Simulation summary

reduced-density amorphous InGaZnO4 (ρ = 4.75 g cm⁻³), Ga atom (bonded to 4 O; 2.46 Å from the defect) at interstitial H (charge -1; as a hydroxyl; nearest metals Ga at 2.5 Å, Zn at 2.7 Å, In at 2.8 Å, In at 3.1 Å and In at 3.1 Å) / LAK on r2SCAN geometries (remark: such values missed their lab check; a learned potential made the glass; metals trap two of the electrons, and in HSE06 such forms are almost never as stable as charge +1; includes a lasting rearrangement of the glass) / ⁷¹Ga C_Q -19.5 MHz
amorphous SiO2 with 4.1 OH/nm², MoOCl4 adsorbed on a full inhibitor layer of acetic acid (bound by AcOH + OH* → C2H3O2* + H2O; 3.4 per nm²), 1.45 nm² surface unit cell / transition-state theory on HSE06-D3(BJ)//r2SCAN+rVV10 (remark: not checked against measurements; one patch of a glass that a learned potential made; the slab has a lower form; with estimated vibrations) / kB T² d ln k_des/dT for molecular desorption at 400 °C 1.09 eV / lg(k_des/s⁻¹), molecular desorption, T = 250 °C 7.6 / lg(k_des/s⁻¹), molecular desorption, T = 400 °C 10.0 / lg(k_des/s⁻¹), molecular desorption, T = 550 °C 11.4